Simulation summary

ordered NbSi0.25Ge0.75Se [I-42m, tetragonal] by optPBE-vdW (remark: doubtful: the cell and its end members may not have kept one structure) → enthalpy of mixing ΔH_mix from the P4/nmm end members NbSiSe and NbGeSe -6.375 meV atom⁻¹